{"compound": "bare W(110)", "system": "surface W atom (bonded to 10 W, and to 2 O of the adsorbate; 0.1 Å above the adsorbate-free surface's top heavy atom) beside reacted H2O2 (split into 2 × OH (on W)), coverage 0.88 per nm²", "method": "r2SCAN+rVV10", "remark": "other products may be lower", "shortest bond length W-W [Å]": 2.70, "longest bond length W-W [Å]": 3.22, "bond length W-O (to the adsorbate) [Å]": 2.25}